Simulation summary

scheelite lanthanum niobate, Ti substitutional on Nb, optimal growth conditions for forming the defect; r2SCAN with HSE06 band edges (remark: further charges may be stable); formation energy with Fermi level in mid gap 0.13 eV
wurtzite copper(I) iodide; DFT-r2SCAN (remark: signs depend on the cell's orientation); second-harmonic coefficient (d33) -0.94 pm/V